PET-OMat-S (machine-learned potential) gives a neutral vacancy on the P sublattice (3-fold site) in Ni3Ca2P4 (P-4m2, tetragonal) (36-atom cell, from the pure elements) a ΔE_f of 1.7 eV.
r2SCAN meta-GGA gives a neutral vacancy on the Na sublattice (site 1 of 2) in BiTlNa2I6 (R3, rhombohedral) (30-atom cell, from the pure elements) a ΔE_f of 3.6 eV.
PBEsol+DMFT predicts that a neutral vacancy on the O sublattice (site 2 of 2) in MnPbMg2O6 (R3, rhombohedral) (40-atom cell) has a largest lasting magnetic moment of any d shell in the paramagnetic regime of 2.971 μ_B and a maximum instantaneous local moment of a d shell of 3.178 μ_B.
DFT-LDA predicts that a (010)-oriented film of Sn2Al2GaRhSc3 (about 12 Å thick ({10-10} on the underlying hexagonal axes), with Hf for the outermost Sc) has a work function φ of 3.8 eV.
r2SCAN+rVV10 predicts that a neutral vacancy on the In sublattice (site 1 of 2) in In2ScNaCl6 (R3, rhombohedral) (30-atom cell) has a net spin magnetic moment per cell of 1 μ_B and a largest atomic spin magnetic moment of 0.397 μ_B.
r2SCAN meta-GGA gives a Co substitutional on Ge in ilmenite-type MgGeO3 (R-3, rhombohedral) (1 in 14) a lattice constant a of 4.950 angstrom, a length of lattice vector c of 13.74 angstrom, an average nearest-neighbor distance at the 6-coordinate dopant site of 1.960 angstrom and a relative change in volume per atom of 0.225 %.
DFT (PBEsol) gives the (001) face of Sn2PdLa (Cmcm, orthorhombic) (4.6 Å film) an electronic density of states near the Fermi level (within about 0.2 eV) of 0.969 states/eV per atom.
r2SCAN meta-GGA predicts that ZnGaInO4 (Cmcm, orthorhombic) has a lattice constant a of 5.797 angstrom, a b of 8.962 angstrom and a length of lattice vector c of 6.418 angstrom.
SevenNet-l3i5 (machine-learned potential) gives Ru4YAs6P6 (R-3, rhombohedral) an incompressibility of 139 GPa.
TM gives Zr5GeN8 (I-4, tetragonal) (remark: doubtful: the cell and its end members may not have kept one structure) a mixing enthalpy with respect to I-43d Zr3N4 and I-43d Ge3N4 of 156.7 meV atom⁻¹.
r2SCAN meta-GGA predicts that a neutral vacancy on the Ni sublattice in NiCo2Ir (I-4m2, tetragonal) (32-atom cell, from the pure elements) has a ΔE_f of 1.8 eV.
r2SCAN0 predicts that N substituting for O (4-fold site) in LiScSi2O6 (C2/c) (1 in 24) (remark: doubtful) has a calculated width of the largest electronic gap close to E_F of 4.337 eV.
MACE-MPA-0 (machine-learned potential) gives CuCo2Ca2O5 (Amm2, orthorhombic) (remark: doubtful: the cell and its end members may not have kept one structure) a mixing enthalpy with respect to Cmmm Ca2Cu3O5 and Cmmm Ca2Co3O5 of -3.201 meV atom⁻¹.
OFR2 predicts that a neutral vacancy on the Y sublattice in GaY3O (Pm-3m, cubic) (40-atom cell, from the pure elements) (remark: doubtful: it includes the strain energy of another functional's geometry) has a ΔE_f of 0.6 eV.
HSE06 hybrid DFT predicts that a neutral C self-interstitial in ordered Ta0.5Nb1.5CN (P-6m2, hexagonal) (32-atom cell) has an electronic density of states near the Fermi level (within about 0.4 eV) of 0.232 states/eV per atom.
HSE06 hybrid DFT predicts that a neutral He interstitial in Al3Rh4Mg (P4/mmm, tetragonal) (32-atom cell) has an electronic density of states near the Fermi level (within about 0.4 eV) of 0.150 states/eV per atom.